[r2SCAN+U] Mn₂HfF₈ [C2/m]: mean atomic volume = 13.1 Å³ per atom
[r2SCAN meta-GGA] double perovskite Ca₂InTaO₆: mean atomic volume = 12.5 Å³ per atom